With PBEsol+U, we obtain for the (001) surface plane of scheelite-type scandium vanadate (film thickness 7.9 Å) an EA of 5.15 eV.
With HISS, we obtain for a neutral Pt-on-Ga antisite defect (Pt<sub>Ga</sub>) (5-fold site) in La<sub>2</sub>Pt<sub>4</sub>ZnGa<sub>3</sub> (space group P-4m2) (calculated in a cell of 30 atoms) an average DOS within approximately ±0.4 eV of the Fermi level of 0.474 states/eV per atom.
With PET-MAD-S 1.6 (machine-learned potential), we obtain for a neutral vacancy on the N sublattice (V<sub>N</sub>) (next to 1 Nb, 1 Ta and 4 Ti) in TiTaNb<sub>2</sub>N<sub>4</sub> (space group P4mm) (pure-element reservoirs, 32-atom supercell) a formation energy of 2.16 eV.
With HSE06 hybrid DFT, we obtain for a substitutional Zn impurity at the B site (next to 3 N) in B₅N₄As (space group Imm2) (sublattice concentration 1/25) (remark: doubtful: the cell isn't fully relaxed) a substitutional energy of 2.66 eV.
Calculations on a neutral Mo-on-Ru antisite defect (Mo<sub>Ru</sub>) (next to 6 Ru, 4 Ta and 4 W) in Ta<sub>2</sub>W<sub>2</sub>MoRu<sub>5</sub> (space group P2/m) (calculated in a cell of 30 atoms) with r2SCAN meta-GGA yield an average DOS within approximately ±0.4 eV of the Fermi level of 0.454 states/eV per atom.
With DFT-LDA, we obtain for TiNbAu8 (space group P4/m) (remark: doubtful: it includes the strain energy of another functional's geometry) a ΔH<sub>mix</sub> relative to TiAu<sub>4</sub> (I4/m) and NbAu<sub>4</sub> (I4/m) of 5.471 meV atom⁻¹.
With r2SCAN meta-GGA, we obtain for Se-site Te (Te<sub>Se</sub>) in plumboselite (Pb<sub>3</sub>SeO<sub>5</sub>) (sublattice concentration 1/4) (remark: doubtful: it includes the strain energy of another functional's geometry) a substitutional energy of -0.33 eV.
With r2SCAN+SOC, we obtain for Ba<sub>4</sub>SbBr<sub>5</sub> (space group C2/m) a conduction-band effective mass of 0.78 m₀.
Calculations on the (110) surface plane of Y<sub>3</sub>ZnGa<sub>2</sub> (space group P4/mmm) (film thickness 5.0 Å) with r2SCAN meta-GGA yield an average nearest-neighbor distance of 2.967 Å, a film thickness t from the outermost nuclear positions of 3.087 Å and a shortest interatomic contact of 2.912 Å.
Calculations on a neutral vacancy on the S sublattice (V<sub>S</sub>) (site 4 of 5) in ZrSn<sub>3</sub>S<sub>5</sub>Se<sub>3</sub> (space group P3m1) (pure-element reservoirs, 36-atom supercell) with r2SCAN+D3(BJ) yield a formation energy of 1.76 eV.
Calculations on a neutral vacancy on the Ir sublattice (V<sub>Ir</sub>) in Y<sub>3</sub>Ir<sub>2</sub>Ga<sub>9</sub> (space group C2/m) (pure-element reservoirs, 28-atom supercell) with MACE-MPA-0 (machine-learned potential) yield a formation energy of 1.17 eV.
Calculations on Zn7S3Se4 (space group Imm2) with mBJ yield a computed electronic band gap of 2.92 eV.
With r2SCAN meta-GGA, we obtain for Ir2Rh3Pt2 (space group C2/m) an average DOS within approximately ±0.4 eV of the Fermi level of 1.293 states/eV per atom, a VRH shear modulus G of 157.4 GPa, a Hill-averaged Young's modulus of 403.1 GPa, a Hill-averaged Poisson ratio of 0.281, a longitudinal sound speed in the polycrystalline material of 5.355 km/s and a speed of sound (shear waves, polycrystal) of 2.958 km/s.
Calculations on the (100) surface plane of MgSc<sub>2</sub>Sn<sub>2</sub> (space group P4/mbm) (film thickness 7.4 Å) with DFT (PBEsol) yield an average DOS within approximately ±0.2 eV of the Fermi level of 0.722 states/eV per atom.
With r2SCAN meta-GGA, we obtain for the (001) surface plane of LiScSi<sub>2</sub>O<sub>6</sub> (space group C2/c) (film thickness 10.1 Å) a valence band maximum below the vacuum level of 6.04 eV.
Calculations on a neutral Sc-on-Al antisite defect (Sc<sub>Al</sub>) in ScGaAlN<sub>3</sub> (space group Cmc2<sub>1</sub>) (calculated in a cell of 24 atoms) with HSE06 hybrid DFT yield a computed width of the largest electronic gap close to E<sub>F</sub> of 4.412 eV and a computed HOMO-LUMO gap of 4.412 eV.
Calculations on the (101) surface plane of Zr<sub>4</sub>CoPd (space group P4/mcc) (film thickness 8.3 Å) with optPBE-vdW (remark: doubtful: it includes the strain energy of another functional's geometry) yield a surface formation energy of 1.80 J/m².
Calculations on the (001) surface plane of La<sub>2</sub>GaN<sub>3</sub> (space group C2/c) (film thickness 17.8 Å) with DFT (PBEsol) yield an EA of 2.43 eV.
Calculations on Mg-site Co (Co<sub>Mg</sub>) in magnesium peroxide (space group Pa-3) (sublattice concentration 1/16) with r2SCAN+rVV10 yield a substitutional energy of 3.59 eV.
Calculations on Sn<sub>2</sub>SiTe<sub>2</sub>SeS (space group Cm) with HLE17 yield a computed electronic band gap of 1.18 eV.
Calculations on Pt-site Au (Au<sub>Pt</sub>) (site 1 of 2) in Ti<sub>6</sub>Pt<sub>7</sub>Al<sub>16</sub> (space group Fm-3m) (sublattice concentration 1/7) with HSE06 hybrid DFT yield an average DOS within approximately ±0.4 eV of the Fermi level of 0.218 states/eV per atom.
With BLYP, we obtain for a neutral vacancy on the Ir sublattice (V<sub>Ir</sub>) (site 1 of 3) in Ir<sub>3</sub>PtGe<sub>4</sub> (space group Pm) (calculated in a cell of 32 atoms) an average DOS within approximately ±0.4 eV of the Fermi level of 0.321 states/eV per atom.
Calculations on a neutral vacancy on the Ca sublattice (V<sub>Ca</sub>) in CaNi<sub>2</sub>P<sub>2</sub>O<sub>8</sub> (space group R-3) (calculated in a cell of 52 atoms) with r2SCAN50 yield a computed width of the largest electronic gap close to E<sub>F</sub> of 7.170 eV, a computed HOMO-LUMO gap of 1.441 eV, a total spin magnetic moment of the cell of 2 Bohr magnetons and a max. atomic spin moment m<sub>s</sub> of 1.840 Bohr magnetons.
Calculations on a neutral Hg vacancy in Cu2HgSnS2Se2 (space group C2) (32-atom cell, from the pure elements) with DFT-LDA (remark: doubtful: it includes the strain energy of another functional's geometry) yield a formation energy of 1.67 eV.
With GAM, we obtain for the (010) surface of In3GaPSb3 (space group Cm) (4.4 Å film) an EA of 3.55 eV.
With HSE06 hybrid DFT, we obtain for the (11-20) surface of Y2PtTe (space group R-3m) (10.2 Å film) an average DOS within approximately ±0.2 eV of the Fermi level of 0.411 states/eV per atom.
Calculations on Fe<sub>5</sub>Mn<sub>2</sub>Ni<sub>5</sub> (space group C2/m) with PET-OMat-S (machine-learned potential) yield a bulk elastic modulus of 102 GPa.
Calculations on La<sub>2</sub>YSc (space group R3m) with HSE06 hybrid DFT yield an average DOS within approximately ±0.2 eV of the Fermi level of 1.241 states/eV per atom and a mean Fermi speed of 2.579 10⁵ m/s.
Calculations on a neutral Zn-on-Na antisite defect (Zn<sub>Na</sub>) (site 1 of 2) in Na<sub>2</sub>ZnGeO<sub>4</sub> (space group Pc) (pure-element reservoirs, 32-atom supercell) with SevenNet-0 (machine-learned potential) yield a formation energy of 1.64 eV.
With vdW-DF-cx, we obtain for Ge substituting for As (site 1 of 4) in CdAl4As4Se (space group R3m) (1 in 16) (remark: doubtful: the moment doesn't fit the electron count, so bands are partly filled on this k-mesh) a computed width of the largest electronic gap close to E<sub>F</sub> of 0.931 eV and a computed HOMO-LUMO gap of 0.000 eV.
Calculations on a neutral Ti vacancy (site 1 of 2) in Ti4TaNb3C8 (space group C2/m) (48-atom cell) with HSE06 hybrid DFT yield an average DOS within approximately ±0.4 eV of the Fermi level of 0.212 states/eV per atom.
Calculations on Fe-site Zn (Zn<sub>Fe</sub>) in Cs<sub>4</sub>Fe<sub>2</sub>O<sub>5</sub> (space group C2/c) (sublattice concentration 1/8) with HISS (remark: not the ground state; doubtful) yield a computed width of the largest electronic gap close to E<sub>F</sub> of 2.168 eV.